First-principles data

solid Cr(C10H14O)(CO)3 (C10H14O has SMILES CCOCCc1ccccc1), molecular crystal, space group P21/c, 4 formula units per primitive cell by PBE0-D4//rev-vdW-DF2 (remark: the same calculation in rev-vdW-DF2 missed its lab check on differences between like compounds) → E_sub (no ZPE or thermal corrections) 114.2 kJ/mol, molar sublimation enthalpy Δ_subH_m(298 K) 108.5 kJ/mol, dispersion component (D4) of the static energy of sublimation 106.2 kJ/mol
solid Pd(C8H12NO4)2 (C8H12NO4 has SMILES CCC(=N)C(C(=O)OC)=C([O-])OC), molecular crystal, space group P21/c, 4 formula units per primitive cell by r2SCAN+rVV10//rev-vdW-DF2 (remark: the same calculation in rev-vdW-DF2 missed its lab check on differences between like compounds) → E_sub (no ZPE or thermal corrections) 218.3 kJ/mol, enthalpy of sublimation at 298 K, estimated as the static sublimation energy minus 2RT 213.3 kJ/mol
solid C16H48SeSi8 (SMILES C[Si](C)(C)[Si]1([Si](C)(C)C)[Se][Si]([Si](C)(C)C)([Si](C)(C)C)[Si](C)(C)[Si]1(C)C), molecular crystal, space group P2/c, 2 formula units per primitive cell by rev-vdW-DF2 (remark: this method missed its lab check on differences between like compounds; this functional's sublimation energies depend on the pseudopotentials) → E_sub (no ZPE or thermal corrections) 142.8 kJ/mol, enthalpy of sublimation at 298 K, estimated as the static sublimation energy minus 2RT 137.8 kJ/mol, crystal dissociation energy into unrelaxed monomers 148.9 kJ/mol, molecular relaxation energy (gas-phase minimum minus isolated molecule at its crystal geometry) -6.1 kJ/mol
Os3(CO)9Se2(s), molecular crystal, space group P-1, 2 formula units per primitive cell by r2SCAN+rVV10//rev-vdW-DF2 (remark: the same calculation in rev-vdW-DF2 missed its lab check on differences between like compounds) → E_sub (no ZPE or thermal corrections) 134.5 kJ/mol, molar sublimation enthalpy Δ_subH_m(298 K) 130.1 kJ/mol